Computed values

Within r2SCAN shifted to the HSE06 gap, trigonal Ac₃Ga₂RhO₉ (space group P3̄m1) is found to have a refractive index at 589 nm (E ⊥ c) of 2.18 and a RI at 589 nm (along c) of 2.20.